## gas-phase dissociation Ta(iPr)F4 → Ta(iPr)F3 + F
B2GP-PLYP-D3(BJ)//ωB97X-D3(BJ) results
remark: not checked against measurements
bond dissociation energy at 0 K: 6.10 eV

## iron (Fe) (space group Im3̄m), [111] tensile deformation with full transverse and shear relaxation
GGA-PBEsol results
remark: past the first instability in PBEsol
transverse strain perpendicular to the loading direction and to [11̄0] at 25% tensile strain: -4.9 %
transverse strain perpendicular to the loading direction and to [11̄0] at 27.5% tensile strain: -5.3 %
transverse strain perpendicular to the loading direction and to [11̄0] at 30% tensile strain: -5.7 %
transverse strain perpendicular to the loading direction and to [11̄0] at 32.5% tensile strain: -6.2 %
transverse strain perpendicular to the loading direction and to [11̄0] at 35% tensile strain: -6.6 %

## LuNiGe (space group Pnma), structure optimized with r2SCAN, axes chosen so that c > a > b
LAK results
areal ballistic conductance for transport normal to the (001) plane: 0.340 ×10¹⁵ S/m²
areal ballistic conductance for transport normal to the (100) plane: 0.424 ×10¹⁵ S/m²
areal ballistic conductance for transport normal to the (010) plane: 0.609 ×10¹⁵ S/m²
areal ballistic conductance for transport normal to the (110) plane: 0.555 ×10¹⁵ S/m²
areal ballistic conductance for transport normal to the (101) plane: 0.392 ×10¹⁵ S/m²
areal ballistic conductance for transport normal to the (011) plane: 0.560 ×10¹⁵ S/m²

## Ni(111): BH₂OC(CH₃)(CHC(CH₃)(O))* -> BHOC(CH₃)(CHC(CH₃)(O))* + H*
r2SCAN+rVV10//rev-vdW-DF2 results
remark: the same calculation in rev-vdW-DF2 missed its lab check
intrinsic activation energy of the surface step, from the adsorbed reactant: 0.17 eV
transition-state energy referenced to the vapour-phase reactant: -1.88 eV

## wurtzite AlN with Y on 16.7% of the cation sites, (0001) film at -2% biaxial strain, one quasi-random Al40Y8N48 cell
GGA-PBEsol results
remark: not checked against measurements
low-frequency dielectric constant for E ⊥ c, clamped cell: 9.53
ε_∥(0) for E ∥ c at fixed strain: 11.44

## bare W(110) slab, reaction MoCl5 → MoCl4* + Cl* at a full inhibitor layer of trimethoxy(propyl)silane (bound by Si(nPr)(OMe)3 → SiC5H13O2* + CH2O* + ½ H2; 2.0 per nm²), 1.48 nm² surface unit cell
r2SCAN+rVV10 results
remark: not checked against measurements; an unconfirmed saddle; the reference layer relaxed to a lower form
apparent barrier (transition state vs. separated reactants): -1.84 eV
activation energy from the adsorbed state: 0.72 eV
transition-state destabilization by the inhibitor (positive if raised), inhibited minus uninhibited surface at their respective best sites: 4.92 eV

## the gas-phase reaction ZnH(SiH3) → Zn(SiH3) + H
ωB97M(2)//PBE0-D3(BJ) results
ΔH_diss(298 K) of the bond: 321.5 kJ mol⁻¹

## InGaZnO₄ in a low-density amorphous state at 4.75 g/cm³, O atom (of a hydroxyl; neighbours In at 2.24 Å (which has 6 O), In at 2.25 Å (6 O), In at 2.26 Å (5 O); H at 0.976 Å; 0.98 Å from the defect) at interstitial H (charge -1; as a hydroxyl; nearest metals In at 2.7 Å, In at 2.8 Å, In at 2.8 Å, Ga at 2.8 Å and Ga at 2.9 Å)
LAK ΔSCF on r2SCAN geometries results
remark: a learned potential made the glass; it may ionize in a larger cell; metals trap two of the electrons, and in HSE06 such forms are almost never as stable as charge +1; includes a lasting rearrangement of the glass; without the cell's charged background, about 0.2 eV higher per unit of positive charge
O 1s chemical shift in binding energy, referenced to the average of all O sites in the defect-free film: 1.89 eV